First-principles data

PBEsol predicts that SrPbZr2O6 (I-42m) (+3% uniaxial strain along [100], other dimensions held) has a mean NN distance of 2.208 Å, a shortest O nearest-neighbour distance of 2.088 Å and a longest O bond length in the first coordination shell of 2.119 Å.
PBE predicts that InAlO3 (P63/mmc) (on the lattice of InGaO3) has a mean NN distance of 2.000 Å and a mean distance d_avg of the 5 nearest atoms from the Al site of 1.942 Å.
PBEsol gives a sheet of Hf2S2Se4Ta (under an in-plane biaxial strain of +1.5%) a mean NN distance of 2.566 Å, a height difference Δz between the highest and lowest atoms of 3.212 Å, a shortest Ta nearest-neighbour distance of 2.466 Å and a longest Ta bond length in the first coordination shell of 2.615 Å.
PBEsol gives monoclinic CoNiPdPt (Pm) (+1% (001) biaxial strain, out-of-plane dimension fixed) a mean NN distance of 2.598 Å, a shortest Ni nearest-neighbour distance of 2.589 Å and a longest Ni bond length in the first coordination shell of 2.785 Å.